Computed values

substitutional W on the Ru sublattice at the Σ7 (321)/[$\bar{1}$11] STGB in CsCl-type RuAl, most stable site, one solute atom per 1.00 nm² by r2SCAN => smallest W-Ru spacing around the W solute 2.47 Å, smallest W-Al spacing around the W solute 2.65 Å, net Bader charge of the W solute -0.06 e, Voronoi polyhedral volume of the W solute atom 14.3 Å3